Computed values

Calculations on tetrakis(dimethylamido)hafnium adsorbed on a full inhibitor layer of trimethoxy(phenyl)silane (bound by SiPh(OMe)3 + H* → SiC8H11O2* + CH4O; 2.1 per nm²), less one molecule per cell, on non-crystalline SiO₂ with 4.1 surface OH groups per square nanometer (surface cell area 1.45 nm²) with optB88-vdW//r²SCAN+rVV10 (remark: not checked against measurements; one patch of a glass that a learned potential made; the reference layer relaxed to a lower form; the slab has a lower form) yield an E_ads of the molecule (negative = bound) of -1.36 eV.